We ran DFT (PBEsol) on N6 Sc5 Y1 (Pmmm, orthorhombic) (biaxially strained by +1.6% in the (001) plane) and found that its calculated band gap E_g is 0.00 eV. When Mo3 S7 Te1 W1 (P3m1, trigonal) (biaxially strained by -1% in the (0001) plane) is calculated with GFN1-xTB (tight binding), the atomic volume is 17.4 Å³ per atom. We ran PET-OMAD-S (machine-learned potential) on Al1 B1 P2 (R3m, rhombohedral) (external pressure of 4.5 GPa) and found that its atomic volume is 15.1 Å³ per atom. We ran SevenNet-l3i5 (machine-learned potential) on Nb1 O6 Sr2 Zr1 (P4/mmm, tetragonal) (remark: without LO-TO splitting) and found that its highest-frequency Γ mode without LO–TO splitting is 662 cm⁻¹. We ran DFT-LDA on AgIn (P3m1) (remark: doubtful: the k-mesh, or the interpolation on it, may be too coarse) and found that its electronic DOS in a window of about ±0.2 eV centered on the Fermi energy is 0.342 states/eV per atom. We ran LAK on Co3 Fe2 Ni3 (P-4m2, tetragonal) and found that its net magnetic moment μ is 1.63 μ_B/atom. We ran DFT (PBEsol) on ordered In0.25Al0.75N (P3m1, trigonal) (external pressure of 10 GPa) and found that its calculated band gap E_g is 1.47 eV. When Ag1 B3 P3 (Pm, monoclinic) is calculated with DFT (PBE), the atomic volume is 16.9 Å³ per atom. We ran PET-OMAD-S (machine-learned potential) on As4 Sc3 Y1 (R-3m, rhombohedral) and found that its G_VRH is 51.56 GPa, its Young's modulus (Voigt–Reuss–Hill average) is 128.2 GPa, its elastic stiffness c11 is 147.4 GPa, its elastic stiffness c12 is 42.67 GPa, its elastic stiffness c13 is 58.38 GPa and its elastic stiffness c33 is 133.4 GPa. We ran MACE-MPA-0+D3(BJ) (machine-learned potential) on Bi1 Hf2 Li1 O6 (C2/m, monoclinic) (biaxially strained by +1.6% in the (001) plane) and found that its energy difference ΔE with respect to the unstrained lattice is 2.455 meV atom⁻¹ and its mean in-plane stress σ_∥ (positive = tensile) is 1.382 GPa. When ordered Mg0.5Zn0.5O (P3m1, trigonal) (biaxially strained by +1.5% in the (0001) plane) is calculated with GW (G0W0 from PBE), the calculated band gap E_g is 3.52 eV. In experiments on Mg0.5Zn0.5O (alloy), the band gap is 4.5 eV (film). When Co1 Ge2 Mn2 Ru1 (P-6m2, hexagonal) is calculated with AM05, the atomic volume is 12.5 Å³ per atom. When Al2 Ga1 In2 Sb5 (R3m, rhombohedral) (uniaxially strained by +0.5% along [1-100]) is calculated with PET-MAD-S 1.6 (machine-learned potential), the atomic volume is 31.6 Å³ per atom. We ran MS2 on Au1 Pd1 (P4/mmm, tetragonal) (at the lattice parameters of AuCu) (remark: doubtful) and found that its mean carrier speed at the Fermi energy is 4.657 10⁵ m/s. We ran DFT (PBEsol) on BiAs (bismuth arsenide) (R3m, rhombohedral) (at the lattice parameters of SbAs) and found that its calculated band gap E_g is 0.00 eV. We ran PET-OMAD-S (machine-learned potential) on Re1 S4 Tl1 (I4_1/amd, tetragonal) (external pressure of 3 GPa) and found that its atomic volume is 25.4 Å³ per atom.